CaCo4As2, (100) slab, thickness ≈ 14 Å, indices referred to the ordered cell by DFT-PBEsol => vacuum work function 4.5 eV
Cu3Al(11-20) surface in P3m1, #156, 6.6 Å thick film by DFT-HSE06 => vacuum work function 4.3 eV
Nb2VAu2(001) surface in I4/mmm, #139, 7.6 Å thick film by DFT-r2SCAN => vacuum work function 4.8 eV
Mg4CuO5(110) surface in I4/mmm, #139, 6.3 Å thick film by DFT-PBEsol (remark: doubtful) => vacuum work function 3.9 eV